Simulation summary

## unsupported (100) nanosheet of 6 cation layers taken from the θ polymorph of Al$_{2}$O$_{3}$ (C2/m), indexed on a 11.8 × 2.9 × 5.6 Å cell, 2×1 supercell, 1 O per face each replaced by 2 Cl, per 33 Å² cell
r2SCAN+rVV10 results
remark: not checked against measurements
cation layer 1–2 spacing (surface layer = 1, avg. of both sides): 2.901 Å
cation layer 2–3 spacing (surface layer = 1, avg. of both sides): 2.866 Å
cation layer 3–4 spacing (surface layer = 1, avg. of both sides): 2.841 Å

## a free-standing (100) film of 6 cation layers cut from cubic (Fm-3m) ZrO2, with 1 H2O taken up on each face per 26 Å² cell
r2SCAN+rVV10 results
remark: not checked against measurements; the film left that phase as it relaxed, and what it became depends on the search
cation layer 1–2 spacing (surface layer = 1, avg. of both sides): 2.627 Å
cation layer 2–3 spacing (surface layer = 1, avg. of both sides): 2.642 Å
cation layer 3–4 spacing (surface layer = 1, avg. of both sides): 2.638 Å

## freestanding (210)-oriented brookite (Pbca) TiO$_{2}$ film 4 cation layers thick, top and bottom surfaces each with 4 HF added per 73 Å², Miller indices of the 9.2 × 5.4 × 5.1 Å cell
r2SCAN+rVV10 results
remark: not checked against measurements
cation layer 1–2 spacing (surface layer = 1, avg. of both sides): 3.510 Å
cation layer 2–3 spacing (surface layer = 1, avg. of both sides): 3.516 Å

## substrate-free film of 2 cation layers cut parallel to (110) from crystalline GeO$_{2}$ of the α-PbO$_{2}$ structure type (Pbcn), clean slab, indexed to a 4.3 × 5.3 × 4.8 Å bulk cell
r2SCAN+rVV10 results
remark: not checked against measurements
cation layer 1–2 spacing (surface layer = 1, avg. of both sides): 3.273 Å